[r2SCAN+rVV10] clean Si(001)-(2×1) surface, εxx = εyy = −1.5%, neutral Al atom on Si's site, 2.29 nm² cell: mean bond distance from Al in the top atomic layer to neighbouring host atoms = 2.40 Å, mean nearest-neighbour Al–host distance in the third atomic layer, between dimer rows = 2.42 Å, average length of the Al–host bonds in the fourth atomic layer, in the trough between dimer rows = 2.43 Å, average Al–host bond length for Al in the sixth atomic layer = 2.41 Å, mean Al–host bond length at a layer-9 site = 2.41 Å